SnCoAg₂ (space group #225); PBE; electronic density of states near the Fermi level (within about 0.2 eV) 1.033 states/eV per atom; Fermi-surface average of vF 2.868 10⁵ m/s; electron spin polarization in an energy window around EF -67.81 %; maximum spin magnetic moment on a single atom 1.461 μB